## SnZnTi₂ [P4/mmm, tetragonal]
PET-MAD-S 1.6 (machine-learned potential) results
elastic constant C44: 81.07 GPa
Poisson's ratio (Hill average): 0.274
longitudinal speed of sound in a polycrystal: 5.240 km/s
transverse speed of sound in a polycrystal: 2.923 km/s
elastic Debye temperature: 375.8 K

## Mo₃Nb [Fm3̄m, cubic]
HSE06 hybrid DFT results
elastic constant C44: 88.20 GPa
Poisson's ratio (Hill average): 0.310
longitudinal speed of sound in a polycrystal: 6.473 km/s
transverse speed of sound in a polycrystal: 3.396 km/s
elastic Debye temperature: 450.0 K

## FeNb₂ [P3̄m1, trigonal]
HSE06 hybrid DFT results
elastic constant C44: 123.3 GPa
Poisson's ratio (Hill average): 0.293
longitudinal speed of sound in a polycrystal: 6.235 km/s
transverse speed of sound in a polycrystal: 3.374 km/s
elastic Debye temperature: 452.6 K

## HfV3Ga2N2 [P3m1]
SevenNet-0 (machine-learned potential) results
elastic constant C44: 56.68 GPa
Poisson's ratio (Hill average): 0.368
longitudinal speed of sound in a polycrystal: 5.114 km/s
transverse speed of sound in a polycrystal: 2.334 km/s
elastic Debye temperature: 334.1 K

## Pd3In2Ge [P6/mmm]
MACE-MPA-0 (machine-learned potential) results
elastic constant C44: 30.06 GPa
Poisson's ratio (Hill average): 0.331
longitudinal speed of sound in a polycrystal: 4.101 km/s
transverse speed of sound in a polycrystal: 2.063 km/s
elastic Debye temperature: 252.5 K

## Pd₂ZrO₆ [P3̄1m, trigonal]
SevenNet-l3i5 (machine-learned potential) results
elastic constant C44: 97.22 GPa
Poisson's ratio (Hill average): 0.324
longitudinal speed of sound in a polycrystal: 6.796 km/s
transverse speed of sound in a polycrystal: 3.466 km/s
elastic Debye temperature: 507.0 K

## GaNi₂Zn [P4/mmm, tetragonal]
SevenNet-l3i5 (machine-learned potential) results
remark: doubtful: it relaxed to a cell whose proportions differ from the given one's by over 8%
elastic constant C44: 57.54 GPa
Poisson's ratio (Hill average): 0.379

## In7As6Sb [R3m]
DFT (PBEsol) results
elastic constant C44: 22.08 GPa
Poisson's ratio (Hill average): 0.300
Vickers hardness (empirical estimate): 3.712 GPa
longitudinal speed of sound in a polycrystal: 3.915 km/s
transverse speed of sound in a polycrystal: 2.094 km/s
elastic Debye temperature: 226.4 K

## AlCsSi [P6₃/mmc, hexagonal]
DFT-LDA results
elastic constant C44: 13.72 GPa
Poisson's ratio (Hill average): 0.231
longitudinal speed of sound in a polycrystal: 4.404 km/s
transverse speed of sound in a polycrystal: 2.604 km/s
elastic Debye temperature: 274.3 K

## AgScMg₄ [P4/mmm, tetragonal]
PET-MAD-S 1.6 (machine-learned potential) results
elastic constant C44: 52.94 GPa
Poisson's ratio (Hill average): 0.286
longitudinal speed of sound in a polycrystal: 4.972 km/s
transverse speed of sound in a polycrystal: 2.723 km/s
elastic Debye temperature: 326.3 K

## ZnBeSeTe [P3m1, trigonal]
PET-OMat-S (machine-learned potential) results
elastic constant C44: 25.36 GPa
Poisson's ratio (Hill average): 0.262
longitudinal speed of sound in a polycrystal: 4.382 km/s
transverse speed of sound in a polycrystal: 2.489 km/s
elastic Debye temperature: 289.0 K

## In₃CuAgLa [P6̄m2, hexagonal]
PET-MAD-S 1.6 (machine-learned potential) results
elastic constant C44: 33.28 GPa
Poisson's ratio (Hill average): 0.328
longitudinal speed of sound in a polycrystal: 3.962 km/s
transverse speed of sound in a polycrystal: 2.006 km/s
elastic Debye temperature: 237.9 K

## CoPt3 [I4/mmm]
EAM (force field) results
elastic constant C44: 103.7 GPa
Poisson's ratio (Hill average): 0.373
longitudinal speed of sound in a polycrystal: 4.518 km/s
transverse speed of sound in a polycrystal: 2.033 km/s
elastic Debye temperature: 283.6 K

## GaIn₅Sb₆ [P4̄m2, tetragonal]
DFT (PBEsol) results
elastic constant C44: 26.50 GPa
Poisson's ratio (Hill average): 0.299
Vickers hardness (empirical estimate): 3.070 GPa
longitudinal speed of sound in a polycrystal: 3.543 km/s
transverse speed of sound in a polycrystal: 1.897 km/s
elastic Debye temperature: 195.4 K

## BeZnGe₂Bi₄ [I4̄, tetragonal]
PET-OMat-S (machine-learned potential) results
elastic constant C44: 26.15 GPa
Poisson's ratio (Hill average): 0.292
longitudinal speed of sound in a polycrystal: 3.081 km/s
transverse speed of sound in a polycrystal: 1.671 km/s
elastic Debye temperature: 176.5 K

## HfNi2Cu [P4/mmm]
MACE-MPA-0 (machine-learned potential) results
elastic constant C44: 64.85 GPa
Poisson's ratio (Hill average): 0.335
longitudinal speed of sound in a polycrystal: 4.596 km/s
transverse speed of sound in a polycrystal: 2.289 km/s
elastic Debye temperature: 318.7 K

## MnHfBr6 [R-3]
PET-OMat-S (machine-learned potential) results
elastic constant C44: 16.82 GPa
highest zone-centre vibration of the computed cell: 213.3 cm⁻¹
Poisson's ratio (Hill average): 0.183
longitudinal speed of sound in a polycrystal: 2.757 km/s
transverse speed of sound in a polycrystal: 1.718 km/s
elastic Debye temperature: 181.2 K

## PbGe₈C [R3m, rhombohedral]
PET-OMAD-S (machine-learned potential) results
elastic constant C44: 16.54 GPa
Poisson's ratio (Hill average): 0.374
longitudinal speed of sound in a polycrystal: 3.770 km/s
transverse speed of sound in a polycrystal: 1.689 km/s
elastic Debye temperature: 202.5 K

## HfZr2Pd [P4/mmm]
PET-OMat-S (machine-learned potential) results
elastic constant C44: 64.34 GPa
Poisson's ratio (Hill average): 0.343
longitudinal speed of sound in a polycrystal: 4.198 km/s
transverse speed of sound in a polycrystal: 2.052 km/s
elastic Debye temperature: 250.4 K

## InGa3P2Sb2 [R3m]
DFT (PBEsol) results
elastic constant C44: 26.36 GPa
Poisson's ratio (Hill average): 0.270
Vickers hardness (empirical estimate): 4.823 GPa
longitudinal speed of sound in a polycrystal: 4.446 km/s
transverse speed of sound in a polycrystal: 2.498 km/s
elastic Debye temperature: 281.1 K

## PtTiSr [P4/nmm, tetragonal]
SevenNet-l3i5 (machine-learned potential) results
elastic constant C44: 15.96 GPa
Poisson's ratio (Hill average): 0.434
longitudinal speed of sound in a polycrystal: 2.954 km/s
transverse speed of sound in a polycrystal: 1.008 km/s
elastic Debye temperature: 118.0 K

## Al₃Ga₄N₇ [R3m, rhombohedral]
PET-OMAD-S (machine-learned potential) results
elastic constant C44: 91.93 GPa
Poisson's ratio (Hill average): 0.263
Vickers hardness (empirical estimate): 15.89 GPa
longitudinal speed of sound in a polycrystal: 8.136 km/s
transverse speed of sound in a polycrystal: 4.618 km/s
elastic Debye temperature: 687.2 K

## Ga₂Fe₂Ge [P3̄m1, trigonal]
SevenNet-0 (machine-learned potential) results
remark: not the ground state
elastic constant C44: 22.91 GPa
Poisson's ratio (Hill average): 0.379
longitudinal speed of sound in a polycrystal: 3.949 km/s
transverse speed of sound in a polycrystal: 1.744 km/s
elastic Debye temperature: 242.3 K

## Fe₄RuV [F4̄3m, cubic]
DFT (PBEsol) results
remark: doubtful
elastic constant C44: 144.2 GPa
largest spin moment on one atom: 1.322 μB
Poisson's ratio (Hill average): 0.269
longitudinal speed of sound in a polycrystal: 6.681 km/s
transverse speed of sound in a polycrystal: 3.756 km/s
elastic Debye temperature: 554.1 K

## copper zinc silicon selenide [I4̄2m, tetragonal]
PET-OMAD-S (machine-learned potential) results
elastic constant C44: 41.18 GPa
Poisson's ratio (Hill average): 0.321
longitudinal speed of sound in a polycrystal: 4.519 km/s
transverse speed of sound in a polycrystal: 2.321 km/s
elastic Debye temperature: 281.8 K

## Ti4InGeN2 [P-6m2]
PET-OMat-S (machine-learned potential) results
elastic constant C44: 102.5 GPa
Poisson's ratio (Hill average): 0.258
longitudinal speed of sound in a polycrystal: 6.436 km/s
transverse speed of sound in a polycrystal: 3.675 km/s
elastic Debye temperature: 507.5 K

## InSnAu₂Sb [P3m1, trigonal]
PET-OMat-S (machine-learned potential) results
elastic constant C44: 7.44 GPa
Poisson's ratio (Hill average): 0.470
longitudinal speed of sound in a polycrystal: 2.544 km/s
transverse speed of sound in a polycrystal: 0.605 km/s
elastic Debye temperature: 70.14 K

## Al₂Ni₃ZnTi₂ [P4̄m2, tetragonal]
MACE-MPA-0 (machine-learned potential) results
elastic constant C44: 89.18 GPa
Poisson's ratio (Hill average): 0.337
longitudinal speed of sound in a polycrystal: 5.975 km/s
transverse speed of sound in a polycrystal: 2.966 km/s
elastic Debye temperature: 419.6 K

## CoKS₂ [R3m, rhombohedral]
PET-OMat-S (machine-learned potential) results
elastic constant C44: 29.60 GPa
Poisson's ratio (Hill average): 0.261
longitudinal speed of sound in a polycrystal: 5.508 km/s
transverse speed of sound in a polycrystal: 3.134 km/s
elastic Debye temperature: 390.8 K

## LuNbSi [P4/nmm]
PET-OMat-S (machine-learned potential) results
elastic constant C44: 59.50 GPa
Poisson's ratio (Hill average): 0.379

## PtAgZn2 [Fm-3m]
HISS results
elastic constant C44: 79.43 GPa
Poisson's ratio (Hill average): 0.384

## InPd₃Au₂ [P6̄m2, hexagonal]
SevenNet-l3i5 (machine-learned potential) results
elastic constant C44: 16.51 GPa
Poisson's ratio (Hill average): 0.426
longitudinal speed of sound in a polycrystal: 3.362 km/s
transverse speed of sound in a polycrystal: 1.203 km/s
elastic Debye temperature: 156.3 K